Calculated properties

Task: estimate the r2SCAN, initial state alone result for Th4TiGe4MoN14 (P-4) (element: N).
Answer: average N 1s binding energy in the initial-state approximation 394.49 eV and range of initial-state N 1s binding energies across sites 0.75 eV